Computed values

initially clean Cu(111) surface with O at a coverage of 1.5 × 10¹⁴ cm⁻², recoil ejection of O from the surface, outermost surface O, 3-fold coordinated to Cu, kicked straight out along the normal, lateral cell area 0.66 nm², 0 K / DFT (r2SCAN) / pre-kick mean O-Cu bond length to the surface 1.88 Å / net Bader charge of the kicked oxygen atom prior to recoil -0.99 e / mean partial charge from Bader analysis on the copper attached to it before momentum transfer 0.25 e